We ran DFT-LDA on Zn<sub>4</sub>InPbSi<sub>2</sub>As<sub>8</sub> (Amm2) (+2% strain applied along the [010] axis) and found that its density of states within about 0.4 eV of the Fermi level is 0.320 states/eV per atom. We ran r2SCAN meta-GGA on PbSi<sub>5</sub> (Fmm2) (external pressure of 2 GPa) and found that its density of states within about 0.4 eV of the Fermi level is 0.089 states/eV per atom.